DFT results

When rock-salt CsF (Fm-3m) (gap: HSE06, wavelength: 589, thickness: 500) is calculated with r2SCAN with independent particles and HSE06's gap, at 589 nm, the refractive index at 589 nm (for photon energies below the direct gap) is 1.53 and the birefringence Δn at 589 nm for a photon energy below the direct gap is 0.000.
We ran r2SCAN+rVV10 with independent particles and r2SCAN+rVV10's gap, at 589 nm on KScSe2 (R-3m) (gap: own, wavelength: 589, thickness: 500) and found that its refractive index at 589 nm (for photon energies below the direct gap) is 2.94 and its birefringence Δn at 589 nm for a photon energy below the direct gap is 0.473.
When Na₃TlF₆ (No. 146) (gap: HSE06, wavelength: 589, thickness: 500) is calculated with r2SCAN+rVV10 with independent particles and HSE06's gap, at 589 nm, the refractive index at 589 nm (for photon energies below the direct gap) is 1.47 and the birefringence Δn at 589 nm for a photon energy below the direct gap is 0.008.
We ran r2SCAN+rVV10 with independent particles and HSE06's gap, at 589 nm on KHgScS₃ (No. 11) (gap: HSE06, wavelength: 589, thickness: 500) and found that its refractive index at 589 nm (for photon energies below the direct gap) is 2.47 and its birefringence Δn at 589 nm for a photon energy below the direct gap is 0.565.
We ran r2SCAN with independent particles and HSE06's gap, at 589 nm on NaHg₂InO₄ (No. 12) (gap: HSE06, wavelength: 589, thickness: 500) and found that its refractive index at 589 nm (for photon energies below the direct gap) is 2.17 and its birefringence Δn at 589 nm for a photon energy below the direct gap is 0.396.
We ran r2SCAN+rVV10 with independent particles and HSE06's gap, at 589 nm on α-selenium dioxide (gap: HSE06, wavelength: 589, thickness: 500) and found that its refractive index at 589 nm (for photon energies below the direct gap) is 2.03 and its birefringence Δn at 589 nm for a photon energy below the direct gap is 0.104.
When Tl2SiF6 (Fm-3m) (gap: HSE06, wavelength: 589, thickness: 500) is calculated with r2SCAN with independent particles and HSE06's gap, at 589 nm, the refractive index at 589 nm (for photon energies below the direct gap) is 1.66 and the birefringence Δn at 589 nm for a photon energy below the direct gap is 0.000.
When Rb₂CdF₄ (No. 139) (gap: HSE06, wavelength: 589, thickness: 500) is calculated with r2SCAN+rVV10 with independent particles and HSE06's gap, at 589 nm, the refractive index at 589 nm (for photon energies below the direct gap) is 1.48 and the birefringence Δn at 589 nm for a photon energy below the direct gap is 0.004.